Simulation summary

formula & symmetry & functional & mean electron effective mass [electron masses] & experiment \\
\hline
cubic Ag$_3$PO$_4$ & - & r2SCAN meta-GGA & 0.41 & - \\
RbTlThBr6 & P-31c & r2SCAN+rVV10 & 16.00 & - \\
Li2SrSbH & Cmcm & r2SCAN meta-GGA & 0.60 & - \\
C$_4$H$_{14}$Al$_2$N$_2$O$_{10}$P$_2$ & P2$_1$/c & r2SCAN+rVV10 & 0.74 & - \\
K4HCl2F & P2/m & r2SCAN+rVV10 & 1.00 & - \\
CsCuSnF$_6$ & P312 & r2SCAN meta-GGA & 0.71 & - \\
TlInF$_6$ & P$\bar{3}$1c & r2SCAN meta-GGA & 0.50 & - \\
Na$_2$CeSbSe$_4$ & P2/m & r2SCAN+rVV10 & 0.33 & - \\
MnSb2S4 & Pnma & r2SCAN meta-GGA & 0.47 & - \\
Rb$_3$AuGe$_4$ & Pmmn & r2SCAN meta-GGA & 0.58 & - \\
KNa$_2$TiCl$_6$ & P1 & r2SCAN+U+rVV10 & 25.00 & - \\
zinc-blende GaN & F$\bar{4}$3m & r2SCAN meta-GGA & 0.18 & electron mass 0.15 m_e (zincblende) \\
K$_2$PbCdO$_4$ & P2/m & r2SCAN meta-GGA & 0.39 & - \\
KCuGa2Cl8 & P-3 & r2SCAN+rVV10 & 0.50 & - \\
2H-LiNbSe$_2$ & P6$_3$/mmc & r2SCAN meta-GGA & 0.60 & - \\
ordered Hg$_{0.75}$Zn$_{0.25}$S & P$\bar{4}$3m & r2SCAN+rVV10 & 0.07 & - \\
RbTl$_2$NbBr$_8$ & P2/m & r2SCAN+rVV10 & 2.10 & - \\
YMnInS$_3$ & Cmcm & r2SCAN meta-GGA & 3.50 & - \\
Ag$_5$Pd$_2$F$_{12}$ & P$\bar{1}$ & r2SCAN meta-GGA & 11.00 & - \\
Na$_2$NpSnSe$_4$ & P2/m & r2SCAN+rVV10 & 5.50 & - \\
Be$_2$SnGeP$_4$ & I$\bar{4}$ & r2SCAN meta-GGA & 0.41 & - \\
TlAlSi$_3$O$_8$ & P$\bar{1}$ & r2SCAN meta-GGA & 1.30 & - \\
Cs2LaGdO4 & P-3m1 & r2SCAN meta-GGA & 0.58 & - \\
CaLa2H8 & Immm & r2SCAN meta-GGA & 0.86 & - \\
ghiaraite (CaCl$_2$·4H$_2$O) & - & r2SCAN+rVV10 & 0.45 & - \\
(SCl3)(AsF6) & P212121 & r2SCAN+rVV10 & 23.00 & - \\
MnAl$_2$I$_6$Br$_2$ & C2/m & r2SCAN+U+rVV10 & 3.30 & - \\
Nd2Co(SO4)2(TeO3)2 & P-1 & r2SCAN+U & 17.00 & - \\
SrThN$_2$ & R$\bar{3}$m & r2SCAN meta-GGA & 0.46 & - \\
Hg$_2$TcCl$_8$ & C2/m & r2SCAN+rVV10 & 17.00 & - \\
BaWN3 & P1 & r2SCAN meta-GGA & 1.20 & - \\
BaCeAuSe$_2$S & Cmcm & r2SCAN+rVV10 & 1.10 & - \\